Crystal, Symmetry, Case, Theory, Remark, Result
SbBr3, P-1, at 4 GPa, rVV10, -, maximum distance from Br to its first-shell neighbors 2.825 Å; relative volume variation -14.60 %
Ba2N2Br, C2/c, "ε_[100] = -2.4%, uniaxial", r2SCAN, -, maximum distance from Br to its first-shell neighbors 3.423 Å; avg. transverse strain εT 0.873 %
SrOBr, C2/m, at 1.5 GPa, r2SCAN+D3(BJ), -, maximum distance from Br to its first-shell neighbors 3.100 Å; relative volume variation -9.985 %
CsLiSnBr4Cl2, C2, -3% (001) biaxial strain, HSE06, -, maximum distance from Br to its first-shell neighbors 2.746 Å; strain perpendicular to the (001) plane 2.579 %
RbC2N2Br, C2/m, -1.5% (001) biaxial strain, PBEsol, -, maximum distance from Br to its first-shell neighbors 2.097 Å
BaHBrCl, Pm, at p = 1 GPa, HSE06, -, maximum distance from Br to its first-shell neighbors 3.811 Å; relative volume variation -3.328 %
Tl2HSeBr, P21/m, +2.4% (001) biaxial strain, r2SCAN, -, maximum distance from Br to its first-shell neighbors 3.203 Å; strain perpendicular to the (001) plane -2.413 %
Al2S2ClBr, Cm, -1.2% (010) biaxial strain, HSE06+D3, -, maximum distance from Br to its first-shell neighbors 2.242 Å; strain perpendicular to the (010) plane 0.179 %
Fr2Mn2BrCl5, Amm2, "ε_[100] = +1.6%, uniaxial", HSE06, not the ground state, maximum distance from Br to its first-shell neighbors 2.727 Å
RbK2NaBr4, P2/m, -1.5% biaxial strain in the (001) plane, r2SCAN, -, maximum distance from Br to its first-shell neighbors 3.394 Å; strain perpendicular to the (001) plane 1.533 %
KTl2InBr4, P2/m, -2.4% (100) biaxial strain, r2SCAN, -, maximum distance from Br to its first-shell neighbors 3.346 Å; strain perpendicular to the (100) plane 3.391 %
Ca2PbBr6, C2/m, +1.2% (001) biaxial strain, r2SCAN+D3(BJ), -, maximum distance from Br to its first-shell neighbors 3.041 Å; strain perpendicular to the (001) plane -0.981 %
bromosilane (SiH3Br), Cmc21, at p = 3 GPa, HSE06+D3, -, maximum distance from Br to its first-shell neighbors 2.239 Å; relative volume variation -22.20 %
IBr3, P-1, at p = 1 GPa, HSE06+D3, -, maximum distance from Br to its first-shell neighbors 3.490 Å; relative volume variation -12.28 %
IBrCl2, P-1, at p = 2 GPa, HSE06+D3, -, maximum distance from Br to its first-shell neighbors 2.476 Å; relative volume variation -17.76 %